Simulation summary

LaAlSe2 (space group P21/m) was studied in r²SCAN, where its mean electron mass equals 0.39 m_e.
CaBi2SnO6 (space group R3) was studied in r²SCAN, where its calculated smallest direct gap equals 3.619 eV.